Computed values

According to GGA-PBEsol, the band of the O-H stretch of OH bonded to Hf and Si (one mode per cell) at the reacting site after the step O-H* + Hf(OMe)4 → O-Hf(OMe)3* + MeOH on α-cristobalite SiO2(101) with 4.9 single silanols per nm² (1.6 nm² cell) (remark: such values missed their lab check in r2SCAN+rVV10; the product may have lower forms) has a harmonic frequency of 3463 cm⁻¹.

According to rev-vdW-DF2, the band of the twist of SiH2 bonded to Cl and Si (one mode per cell) at the reacting site after the step SiH2Cl2(g) → SiH2Cl* + Cl* (at an adatom and the nearest rest atom (bare Si and bare Si)) on clean Si(111)-2×2 with adatoms (1.5 nm² supercell) (remark: the product may have lower forms) has a harmonic frequency of 656 cm⁻¹.

According to rev-vdW-DF2, the band of the bend of SiH bonded to three C (2 modes per cell) at the reacting site before the step SiH3(g) + H* → SiH4(g) (at a surface Si atom) on H-covered 4H-SiC(0001) (1.0 nm² cell) (remark: less sure, as it couples to atoms that were held) has a mean harmonic wavenumber weighted by IR intensity of 760 cm⁻¹.

At the ωB97X-D3(BJ) level, gaseous NH2Br⁺ (doublet, cation of: bromoamine) shows a harmonic frequency ω_1 (of 6 modes, lowest first) of 529 cm⁻¹, a harmonic frequency ω_2 (of 6 modes, lowest first) of 846 cm⁻¹, a harmonic frequency ω_3 (of 6 modes, lowest first) of 1022 cm⁻¹, a harmonic frequency ω_4 (of 6 modes, lowest first) of 1578 cm⁻¹, a harmonic frequency ω_5 (of 6 modes, lowest first) of 3472 cm⁻¹ and a harmonic frequency ω_6 (of 6 modes, lowest first) of 3612 cm⁻¹.

At the rev-vdW-DF2 level, the band of the Hf-N stretch of N bonded to two C and Hf (mixed with the rock of CH3 bonded to N; skeletal bend at N bonded to two C and Hf; the 2nd highest in wavenumber of 3 such; one mode per cell) at the reacting site after the step O-H* + Hf(NEtMe)4 → O-Hf(NEtMe)3* + HNEtMe on OH/H-terminated Ge(100)-(2×1) (one of each per dimer, all OH on the same side of the dimer row) (1.3 nm² supercell) (remark: the product may have lower forms) shows a harmonic frequency of 503 cm⁻¹.

According to rev-vdW-DF2, the band of the scissor of NH2 bonded to Ga (the 4th highest in wavenumber of 4 such; 3 modes per cell) on GaN(0001) with a full mixed monolayer on the first-layer Ga atoms (75% NH$_{2}$, 25% NH$_{3}$) (1.0 nm² supercell) (remark: the slab has an unscreened polarization field) has a mean harmonic wavenumber weighted by IR intensity of 1480 cm⁻¹.

According to r2SCAN+rVV10, the band of the bend of OH bonded to two Hf (the 2nd highest in wavenumber of 3 such; 4 modes per cell) at the reacting site before the step O-H* + HfCl4 → O-HfCl3* + HCl on hydroxyl-covered monoclinic HfO$_{2}$(001) with 7.6 bridged OH groups per nm² (1.1 nm² supercell) (remark: such values missed their lab check in r2SCAN+rVV10) has a mean harmonic wavenumber weighted by IR intensity of 723 cm⁻¹ and an ω$_{harm}$ (D in place of H) of 548 cm⁻¹.

At the PBEsol at r2SCAN's lattice level, a H interstitial defect next to a Mg atom occupying a Si lattice site in beta-trisilicon tetranitride (#176) (charge 0, Cs symmetry, local vibrational mode: the highest of 3 found about its light atoms, mainly a stretch of N-H) shows a harmonic vibrational frequency of 3204 cm⁻¹.

At the ωB97X-D3(BJ) level, gaseous [LiH]2 (name: lithium hydride dimer) shows a harmonic frequency ω_1 (of 6 modes, lowest first) of 539 cm⁻¹, a harmonic frequency ω_2 (of 6 modes, lowest first) of 629 cm⁻¹, a harmonic frequency ω_3 (of 6 modes, lowest first) of 925 cm⁻¹, a harmonic frequency ω_4 (of 6 modes, lowest first) of 1010 cm⁻¹, a harmonic frequency ω_5 (of 6 modes, lowest first) of 1089 cm⁻¹ and a harmonic frequency ω_6 (of 6 modes, lowest first) of 1213 cm⁻¹.

At the RPBE at r2SCAN's lattice level, a C atom occupying an Al lattice site in α-aluminum(III) oxide (#167) (charge +3, C1 but nearly C3 symmetry, local vibrational mode: the highest of 3) (remark: its lab check passed, but had no case like this) shows a harmonic vibrational frequency of 1373 cm⁻¹.

According to HSE06 at r2SCAN's lattice, a H interstitial defect next to an Al monovacancy in aluminium nitride (charge 0, Cs symmetry, local vibrational mode: the highest of 3, mainly a stretch of N-H) (remark: the ground state's spin is unsure) has a harmonic vibrational frequency of 3364 cm⁻¹.